formula & symmetry & case & theory & result \\
\hline
TiRu$_{3}$O$_{8}$ & P2/m, #10 & neutral Ti-on-Ru antisite defect (TiRu) (site 2 of 2), 48-atom simulation cell & DFT-r2SCAN & average nearest-neighbor outward relaxation at the defect site -0.005 Å; maximum host-atom displacement Δr$_{max}$ 0.053 Å \\
Cd$_{4}$SnS$_{5}$ & I4/mmm, #139 & (001) facet, 13.6 Å slab & DFT-PBEsol & γ$_{surf}$ 0.4 J m⁻² \\
Au4In4Sn3Sb & P1 & - & DFT-r2SCAN & a-axis length 4.638 Å; lattice parameter b 8.093 Å; c-axis length 8.378 Å \\
MgS$_{2}$ & R-3m, #166 & (11-20) facet, 9.8 Å slab & HSE06@PBE & E$_{vac}$ − E$_{VBM}$ 5.6 eV \\